First-principles data

GGA-PBEsol run on TiFe2Al5 (I4/mmm) (remark: doubtful: it relaxed to a cell whose proportions differ from the given one's by over 8%) finished: softest optical mode frequency at q = 0 (negative if unstable) = 180.2 cm⁻¹
PET-OMat-S (machine-learned potential) run on V5Cr4Ni (P4/mmm) finished: softest optical mode frequency at q = 0 (negative if unstable) = 40.73 cm⁻¹
PET-OMat-S (machine-learned potential) run on SrRhGe3 (I4mm) finished: softest optical mode frequency at q = 0 (negative if unstable) = 95.31 cm⁻¹
GGA-PBEsol run on In2SnMoO8 (Cmmm) finished: softest optical mode frequency at q = 0 (negative if unstable) = -48.77 cm⁻¹
GGA-PBEsol run on Rb3As2 (C2/c) finished: softest optical mode frequency at q = 0 (negative if unstable) = 45.73 cm⁻¹
GGA-PBEsol run on Fe3B2 (P4/mbm) finished: softest optical mode frequency at q = 0 (negative if unstable) = 149.6 cm⁻¹
GGA-PBEsol run on Ta5Mo (C2/m) finished: softest optical mode frequency at q = 0 (negative if unstable) = 110.1 cm⁻¹
MACE-MPA-0 (machine-learned potential) run on BaGa3Al (I4mm) finished: softest optical mode frequency at q = 0 (negative if unstable) = 63.79 cm⁻¹
PET-OMat-S (machine-learned potential) run on Ta3Mo2Fe (P4/mmm) finished: softest optical mode frequency at q = 0 (negative if unstable) = 66.49 cm⁻¹
SevenNet-0 (machine-learned potential) run on TaRuCoZn (F-43m) finished: softest optical mode frequency at q = 0 (negative if unstable) = 90.67 cm⁻¹
MACE-MPA-0 (machine-learned potential) run on HfZrCTe (P-3m1) finished: softest optical mode frequency at q = 0 (negative if unstable) = 68.70 cm⁻¹
GGA-PBEsol run on Ir3RhAl4 (I4/mmm) finished: softest optical mode frequency at q = 0 (negative if unstable) = 114.2 cm⁻¹
GGA-PBEsol run on SrCuTaS4 (P21/m) finished: softest optical mode frequency at q = 0 (negative if unstable) = -34.22 cm⁻¹
GGA-PBEsol run on Y2IrGa3 (P63/mmc) finished: softest optical mode frequency at q = 0 (negative if unstable) = 87.52 cm⁻¹
SevenNet-0 (machine-learned potential) run on BaSrBiF2 (I4mm) finished: softest optical mode frequency at q = 0 (negative if unstable) = 50.18 cm⁻¹
SevenNet-l3i5 (machine-learned potential) run on Sr3MgIn (Cmcm) finished: softest optical mode frequency at q = 0 (negative if unstable) = 29.43 cm⁻¹
PET-MAD-S 1.6 (machine-learned potential) run on Nb6Cu7 (R-3m) finished: softest optical mode frequency at q = 0 (negative if unstable) = 83.75 cm⁻¹
GGA-PBEsol run on Ge5Si (C2/m) finished: softest optical mode frequency at q = 0 (negative if unstable) = 59.51 cm⁻¹
GGA-PBEsol run on V2Fe (P-3m1) finished: softest optical mode frequency at q = 0 (negative if unstable) = 240.7 cm⁻¹
PET-OMat-S (machine-learned potential) run on ScRh4Ga3 (R-3m) finished: softest optical mode frequency at q = 0 (negative if unstable) = 107.3 cm⁻¹
PET-MAD-S 1.6 (machine-learned potential) run on PdCu2Al (F-43m) finished: softest optical mode frequency at q = 0 (negative if unstable) = 143.8 cm⁻¹
PET-MAD-S 1.6 (machine-learned potential) run on Ca2Mg4Zn (R-3m) finished: softest optical mode frequency at q = 0 (negative if unstable) = 52.58 cm⁻¹
GGA-PBEsol run on Ti6CrGa5 (Immm) finished: softest optical mode frequency at q = 0 (negative if unstable) = 109.9 cm⁻¹
GGA-PBEsol run on Cs2TiF4Cl2 (C2/m) finished: softest optical mode frequency at q = 0 (negative if unstable) = 44.76 cm⁻¹
GGA-PBEsol run on ZrNbGa (I4/mmm) finished: softest optical mode frequency at q = 0 (negative if unstable) = 97.62 cm⁻¹
PET-OMat-S (machine-learned potential) run on FeCo4Ni8 (C2/m) finished: softest optical mode frequency at q = 0 (negative if unstable) = 94.76 cm⁻¹
PET-OMat-S+D3(BJ) (machine-learned potential) run on GaAlS3 (Cmc21) finished: softest optical mode frequency at q = 0 (negative if unstable) = 62.62 cm⁻¹
MACE-MPA-0 (machine-learned potential) run on trirutile ZnTa2O6 finished: softest optical mode frequency at q = 0 (negative if unstable) = 41.18 cm⁻¹
GGA-PBEsol run on PtCuAl3 (P3m1) finished: softest optical mode frequency at q = 0 (negative if unstable) = 115.9 cm⁻¹
GGA-PBEsol run on PdCuIn4 (I422) finished: softest optical mode frequency at q = 0 (negative if unstable) = 75.59 cm⁻¹
PET-OMAD-S (machine-learned potential) run on Y5N (R-3m) finished: softest optical mode frequency at q = 0 (negative if unstable) = 35.73 cm⁻¹
EAM (force field) run on Ti3Fe2Al (P4/mmm) (remark: doubtful: it relaxed to a cell whose proportions differ from the given one's by over 8%) finished: softest optical mode frequency at q = 0 (negative if unstable) = 101.9 cm⁻¹